According to HSE06, a (110)-oriented Cu3CoSc4 surface (P4/mmm) (4.5 Å thin film) (remark: doubtful: it includes the strain energy of another functional's geometry) has a surface energy of 1.44 J/m2. At the r2SCAN level, Ca(Mg) in PdScMg2 (Cmcm) (1 in every 12 substituted) shows a lattice constant a of 3.882 Å, a lattice constant b of 9.987 Å, a lattice constant c of 8.535 Å, a mean distance from the doped site to its 12 nearest neighbours of 3.213 Å and a change in volume per atom of 2.677 %. According to MACE-MPA-0 (machine-learned potential), Sc2PAs (R-3m) has a volume of 19.7 Å³/atom. At the HSE06 level, Pb(Ag) in AgPt3 (I4/mmm) (20% Pb-doped) shows a density of states within about 0.4 eV of the Fermi level of 0.776 states/eV per atom. At the r2SCAN level, V(Br) (q = 0) (site 3 of 3) in Nb2Cs5S4Br9 (Immm) (cell size N_atoms = 40) shows a computed widest gap near the Fermi level of 1.065 eV and a computed gap between filled and empty levels of 0.780 eV. At the SevenNet-l3i5 (machine-learned potential) level, Ca(Pd) (q = 0) in SnPd6Ca2 (P-3) (27-atom host supercell, chemical potentials taken from the elemental phases) shows a defect formation energy of -0.15 eV. According to HSE12, the (110) surface of Y4ScCu5 (P4/mmm) (4.8 Å film) has a computed band gap of 0.00 eV. According to M06-2X, Zn2HgMg2Se5 (Cm) has a computed widest gap near the Fermi level of 4.085 eV and a computed gap between filled and empty levels of 4.085 eV.